compound & symmetry & system & method & remark & result \\
\hline
NiSi$_2$ & Fm-3m, No. 225 & carbon atoms inserted at random interstitial positions, c = 12.1/100 per lattice site & PBEsol & the lattice partly rebuilt itself on relaxing; a cell changed shape, which a film might not allow & typical spacing from one carbon atom to the closest other carbon atom 3.13 Å; typical d$_{NN}$(C→Ni) 1.97 Å; typical d$_{NN}$(C→Si) 1.85 Å; typical spacing from one nickel atom to the closest other nickel atom 3.46 Å; typical d$_{NN}$(Ni→Si) 2.26 Å; typical spacing from one silicon atom to the closest other silicon atom 2.51 Å \\
amorphous Ru$_{65}$C$_{35}$ (a-Ru$_{65}$C$_{35}$) & - & from a melt-quench simulation & PBEsol & some light atoms bonded to each other; not fully relaxed; a learned potential made the glass & typical nearest-neighbor distance r$_{NN}$ among C atoms 2.87 Å; representative nearest-Ru distance for C atoms 1.99 Å; typical nearest-neighbor distance r$_{NN}$ among Ru atoms 2.61 Å \\
CoSi2 & Fm-3m & randomly placed C atoms on Si sites, 2.9 per 100 lattice sites, or 4% of the Si sites & PBEsol & many defects may have changed form on relaxing & typical spacing from one carbon atom to the closest other carbon atom 4.01 Å; typical d$_{NN}$(C→Co) 1.90 Å; typical d$_{NN}$(C→Si) 2.25 Å; typical spacing from one cobalt atom to the closest other cobalt atom 3.63 Å; typical d$_{NN}$(Co→Si) 2.26 Å; typical spacing from one silicon atom to the closest other silicon atom 2.57 Å \\
amorphous W65C35 & - & melt-quenched & PBEsol & some light atoms bonded to each other; a learned potential made the glass & typical nearest-neighbor distance r$_{NN}$ among C atoms 2.79 Å; representative nearest-W distance for C atoms 2.08 Å; typical nearest-neighbor distance r$_{NN}$ among W atoms 2.70 Å \\
TiSi$_2$ & Fddd, No. 70 & carbon atoms inserted at random interstitial positions, c = 2.9/100 per lattice site & PBEsol & - & typical spacing from one carbon atom to the closest other carbon atom 4.56 Å; typical d$_{NN}$(C→Ti) 2.45 Å; typical d$_{NN}$(C→Si) 1.91 Å; typical spacing from one titanium atom to the closest other titanium atom 3.15 Å; typical d$_{NN}$(Ti→Si) 2.54 Å; typical spacing from one silicon atom to the closest other silicon atom 2.51 Å \\